DFT results

α-cristobalite SiO2(101) with 2.4 OSiMe3 and 2.4 OH per nm², surface C atom (bonded to 3 H, and to Si of the adsorbate; 1.0 Å below the adsorbate-free surface's top heavy atom) beside reacted SiH2 (turned into CH5Si (with CH3 from the slab, on Si)), coverage 0.61 per nm² by r²SCAN ΔSCF on r²SCAN+rVV10 geometries (remark: its lab check passed, but had no case like this; one of several forms of this termination; other products may be lower) -> core-level C 1s binding energy (from the vacuum level of the adsorbate-free surface, calibrated to one measured line) 288.85 eV
amorphous InZnO_x (In/Zn = 1/5), O atom (bonded to 4 Zn; 2.93 Å from the defect) at an O vacancy (charge 0; the missing O was bonded to 4 Zn; nearest metals Zn at 1.6 Å, Zn at 1.7 Å, Zn at 1.8 Å, Zn at 2.5 Å and In at 3.0 Å) by HSE06 on r²SCAN geometries (remark: such values missed their lab check; a learned potential made the glass; it may ionize in a larger cell) -> quadrupole coupling C_Q of ¹⁷O 1.18 MHz
RuO2 (P42/mnm), interstitial N, N takes a site of O and pushes that atom out, under 1 bar of N2, if no compound forms by r²SCAN+rVV10 on rescaled r²SCAN geometries (remark: not checked against measurements; run without spin, though r2SCAN would give the crystal moments) -> log10 of the solubility in N atoms per host atom (100 °C) -55.5, log10 of the solubility in N atoms per host atom (400 °C) -32.6, log10 of the solubility in N atoms per host atom (800 °C) -21.9
hydroxyl-terminated wurtzite ZnO(0001) with bridging OH at a surface density of 5.6 nm⁻², surface Zn atom (bonded to 3 O, and to N of the adsorbate; 1.4 Å below the adsorbate-free surface's top heavy atom) beside intact adsorbed pyridine, surface coverage 0.92 nm⁻² by r²SCAN ΔSCF on r²SCAN+rVV10 geometries (remark: the slab has an unscreened polarization field; the slab's own field lowers the top's lines by roughly 0.2 eV against the substrate's; its calibration, in a metal, may not carry over; a bond of the surface opens) -> core-level Zn 2p3/2 binding energy (from the vacuum level of the adsorbate-free surface, calibrated to one measured line) 1024.39 eV
antipolar orthorhombic (Pbca) Hf0.5Zr0.5O2 with Ce on 12.5% of the cation sites, clamped to the polar phase's (001) plane at +2% biaxial strain, in its own lowest orientation, one quasi-random Hf14Zr14Ce4O64 cell by PBEsol (remark: not checked against measurements) -> calculated band gap (counting any defect levels) 2.03 eV
an extra Mo atom in amorphous Ge2As3Se5, charge 0, mean over cells by PBEsol on r²SCAN geometries (remark: not checked against measurements; a learned potential made the glass; charge or spin leaves the guest in some cells; an electronic state is unsure; the guest binds to a flaw of the glass in some cells; a lower path may be missing; a saddle is unconfirmed) -> barrier to migrate 10 Å from its lowest site 2.17 eV
outward Si diffusion at Ir(111), 1.7 Si nm⁻², emergence from the most stable subsurface site (2.15–4.3 Å deep) to the most stable surface site by r²SCAN+rVV10 on rescaled rev-vdW-DF2 geometries (remark: not checked against measurements; metastable, as a structure with a displaced host atom lies over 1 eV lower; the saddle leads to a state with a displaced host atom; not the effective barrier, as the route passes a lower minimum that would trap the atom) -> energy of the saddle point relative to the starting site (without zero-point energy) 0.04 eV
gaseous V(NtBu)H3, name: (tert-butylimido)trihydridovanadium by ωB97X-D3(BJ) -> V-N distance 1.578 Å, V-H distance (center to ligand) 1.639 Å, H-V-H angle 117 degrees, H-V-N angle 100 degrees